Computed values

gaseous PdCl2(cod), name: dichloro(1,5-cyclooctadiene)palladium
functional: ωB97M-V//ωB97X-D3(BJ)
contribution of palladium 4d atomic orbitals to the molecular orbital holding the excess electron in the rearranged anion: 50 %
contribution of chlorine 3p atomic orbitals to the molecular orbital holding the excess electron in the rearranged anion: 27 %
contribution of carbon 2p atomic orbitals to the molecular orbital holding the excess electron in the rearranged anion: 13 %
fraction of the rearranged anion's excess-electron orbital lying outside the occupied free-atom shells: 5 %
spatial extent (rms radius) of the excess-electron orbital in the anion at its rearranged geometry: 1.9 Å